First-principles data

amorphous C₉₆H₅₄ (a-C:H, [H] = 36 at.%), reaction C=C + HCl → C(Cl)-CH of one molecule with one C=C bond, at one 1.37 Å bond picked for a low product, with the attacked C bonded to 1 H and 2 C, and the double bond's other C to 3 C at angles of 108° and 127° to the bond; r2SCAN+rVV10 (remark: this method missed its lab check on reaction energies; the glass is a bond-switching model); free energy of reaction (each gas at 1 bar, 25 °C) -1.01 eV; free energy of reaction (each gas at 1 bar, 400 °C) -0.39 eV; free energy of reaction (each gas at 1 bar, 900 °C) 0.42 eV
amorphous SiO₂ network averaging 1/6 OH group per Si atom (model stoichiometry Si₃₆O₇₅H₆), reaction Si-OH + CH3OH → Si-OCH3 + H2O of one molecule with one Si-OH bond, one site selected for low TS energy, d(Si–O) = 1.61 Å, ∠Si–O–H = 120°, attacked Si with 4 O neighbors, leaving O with 1 H and 1 Si; r2SCAN+rVV10 (remark: this method missed its lab check on reaction energies; the glass is a bond-switching model); free energy of reaction (each gas at 1 bar, with the by-product removed to the gas, 25 °C) 0.01 eV; free energy of reaction (each gas at 1 bar, with the by-product removed to the gas, 400 °C) 0.09 eV; free energy of reaction (each gas at 1 bar, with the by-product removed to the gas, 900 °C) 0.19 eV
amorphous AlN network, reaction Al-N + H2S → Al-SH + H-N of one molecule with one Al-N bond, one typical reaction site, bond length 1.9 Å, first shell of the attacked Al: 4 N, of the leaving N: 4 Al at 112°, 116° and 121° to the bond; r2SCAN+rVV10 (remark: this method missed its lab check on reaction energies; a learned potential made the glass; other bonds change too; the search is unsure in glasses with a metal; the molecule falls apart with no barrier; the attacked bond doesn't fully break); free energy of reaction (each gas at 1 bar, 25 °C) 4.34 eV; free energy of reaction (each gas at 1 bar, 400 °C) 5.04 eV; free energy of reaction (each gas at 1 bar, 900 °C) 5.93 eV
amorphous GeSe₂ network, reaction Ge-Se + NH3 → Ge-NH2 + H-Se of one molecule with one Ge-Se bond, site selected as typical, Ge–Se distance 2.38 Å, first shell of 4 Se for the attacked Ge and 2 Ge for the leaving Se, Ge–Se–Ge = 80°; r2SCAN+rVV10 (remark: this method missed its lab check on reaction energies; a learned potential made the glass); free energy of reaction (each gas at 1 bar, 25 °C) 1.21 eV; free energy of reaction (each gas at 1 bar, 400 °C) 1.78 eV; free energy of reaction (each gas at 1 bar, 900 °C) 2.47 eV